Simulation summary

FeSc3O6 (space group Ia-3) was studied in r2SCAN+U, where its energy of formation equals -3.4 eV per atom. RuTe2 (space group Pnnm) (temperature: 300, grain: 50) was studied in Boltzmann equation in PET-MAD, on a structure that the potential relaxed and DFT didn't, where its mean lattice thermal conductivity in grains of 50 nm at 300 K by the Boltzmann equation in a learned potential equals 8.64 W/(m K). BiInSe3 (space group R3m, rhombohedral) was studied in r2SCAN's bands fitted to HSE06's (with spin-orbit coupling), where its band gap of the bands used, in HSE06 with spin-orbit coupling equals 0.64 eV. Within r2SCAN+rVV10, SrBi2O4 (space group Pbam) is found to have a density of 6.74 g/cm³, an energy above competing phases of 112 meV/atom and a cohesive energy of 4.43 eV/atom. In the lab, SrBi2O4 (C2/m) shows a density of 7.392 g/cm³ (from XRD lattice parameters).